| Crystal | Theory | Work of separation [J/m²] | Shortest distance across [Å] | Interface dipole [eV] |
|---|---|---|---|---|
| defect chalcopyrite ZnAl2Se4(100)/palmierite-type Ba3P2O8(01-15) junction | r2SCAN+rVV10 | 0.28 | 3.09 | -0.36 |